Calculated properties

Q³ α-cristobalite SiO2(101) surface (4.9 SiOH nm⁻²), band of the skeletal bend at C bonded to O and Ru (mixed with the skeletal bend at Ru bonded to six C and O; the highest in wavenumber of 3 such; 2 modes per cell) at the reacting site after the step Ru(chd)(CO)3 → Ru(chd)(CO)2* + CO (chd = 1,3-cyclohexadiene), 1.6 nm² cell / DFT-PBEsol (remark: not checked against measurements; the product may have lower forms) / integrated IR absorption intensity per cell, polarised along the surface normal 5.6 km/mol
Si(001)-(2×1) slab with the remaining surface sites passivated by hydrogen, band of the Si-H stretch of SiH bonded to Cl and two Si (one mode per cell) at the reacting site before the step Cl* + H* → HCl(g) (with one atom from each of two neighbouring top atoms that aren't dimerised (SiH-Cl and SiH-H); each site atom also has an outer H), 2.4 nm² cell / DFT-PBEsol (remark: not checked against measurements) / integrated IR absorption intensity per cell, polarised along the surface normal 0.0 km/mol